r2SCAN+SOC gives Pb2KRbS3 [Cm] (remark: doubtful: the cell and its end members may not have kept one structure) an alloy formation enthalpy from the C2/m parent compounds K2Pb2S3 and Rb2Pb2S3 of -0.369 meV per atom.